a-InGaZnO4 at a low density of 4.75 g/cm³, O atom (bonded to 2 Ga and 1 Zn at 1.88 to 1.97 Å), non-defective cell, melt-quench realization 4 by HSE06 on r2SCAN geometries (remark: such values missed their lab check; a learned potential made the glass) -> C_Q (e²qQ/h) of ¹⁷O 4.37 MHz
Si, interstitial Sc atom (Sc_i), charge +2, spin 1/2, about C3v symmetry, nucleus: Si with 4 Si at 2.35 to 2.36 Å, 4.55 Å from the atom with the most spin, mean of 3 alike by HSE06 (remark: rough, as it's sensitive to the k-mesh; the isotropic part lacks core polarization) -> smallest-magnitude principal value of the ²⁹Si hyperfine tensor -9.52 MHz, ²⁹Si hyperfine parameter A2 (principal values ordered by magnitude) -9.62 MHz, largest-magnitude principal value of the ²⁹Si hyperfine tensor -10.6 MHz
Y–O bond cleavage in Y(OH)F(H2O)-OY(OH)2(H2O) (a cluster model of Y2O3) by HF2⁻ in aqueous solution, 3 additional explicit water molecules, 1 M etchant, pathway in which the metal first binds the incoming group by ωB97M-V/C-PCM//B3LYP-D4 (remark: this method missed its lab check; the change with temperature is unreliable; rough, as its top isn't a saddle; the metal has fewer neighbors than in many solids, so may react far more easily than its film; the metal may hold too few waters; ωB97M-V's barriers on metals are below measured ones; forms with a further bridge, which can be much lower, were left out) -> log₁₀(k_TST/s⁻¹) per bond (80 °C, [etchant] = 1 M) 2.3
gas-phase reaction Ge(iPr-amd)2 + H2O → Ge(OH)(iPr-amd) + HiPr-amd, iPr-amd: N,N'-diisopropylacetamidinato by transition-state theory on PBE0-D3(BJ) (remark: not checked against measurements; the reactants first form a complex; the barrier from the reactants' complex may be much higher) -> log10 of the pseudo-first-order rate coefficient (s⁻¹) at 200 °C under 100 Pa of the co-reactant 2.5, log10 of the pseudo-first-order rate coefficient (s⁻¹) at 300 °C under 100 Pa of the co-reactant 2.4, log10 of the pseudo-first-order rate coefficient (s⁻¹) at 400 °C under 100 Pa of the co-reactant 2.4
dissociation of adsorbed CH2CCH2 into adsorbed CH2CCH and H on Ir(211) by harmonic transition-state theory on r2SCAN+rVV10//rev-vdW-DF2 (remark: the same calculation in rev-vdW-DF2 missed its lab check on barriers) -> 200 °C forward rate constant, log10(k/s⁻¹) 9.5, 300 °C forward rate constant, log10(k/s⁻¹) 10.1, 400 °C forward rate constant, log10(k/s⁻¹) 10.5, common logarithm of the rate constant of the back reaction in s⁻¹ per site, at 300 °C and unit coverages 3.1, reactive sticking coefficient at 300 °C (log10) 0.0
densified SiO2 glass, one HCl molecule, at one supercell's bottleneck, ringed by 7 Si and 7 O atoms and centred 1.89 Å from the nearest atom of the empty host, with a closest H–O contact of 1.53 Å by transition-state theory on r2SCAN+rVV10 (remark: not checked against measurements; the glass is a bond-switching model; for the intact gas, which may also react with the glass; uncertain by an order of magnitude or more; a real film may be far more permeable) -> log10(P in mol/m/s/Pa) for the given cell, dilute-gas regime, 25 °C -59.3, log10(P in mol/m/s/Pa) for the given cell, dilute-gas regime, 200 °C -43.2, log10(P in mol/m/s/Pa) for the given cell, dilute-gas regime, 400 °C -35.1, log10(P in mol/m/s/Pa) for the given cell, dilute-gas regime, 900 °C -26.8
reaction Ru(cymene)(chd)* → Ru(cyclo[C(CH(CH3)2)CHCHC(CH2)CHCH])(chd)* + H* on Ru(0001) precovered with 0.6 cymene per nm², 1.59 nm² cell, chd: 1,3-cyclohexadiene, cymene: p-cymene by harmonic transition-state theory on optB88-vdW//rev-vdW-DF2 (remark: the same calculation in rev-vdW-DF2 missed its lab check on clean surfaces' barriers; any barrier to entering the layer is left out; may be too fast, as any rise to the separated fragments isn't counted) -> log10 of the reactive sticking coefficient at 300 °C, neglecting site blocking by the layer 0.0
SiCl4 adsorbate on a bare β-Si3N4(10-10) slab, adsorbed without dissociation, 0.76/nm² by rev-vdW-DF2//r2SCAN+rVV10 (remark: not checked against measurements; at best metastable, as a reacted form is lower in r2SCAN+rVV10) -> E_ads (negative for stable adsorption) -0.75 eV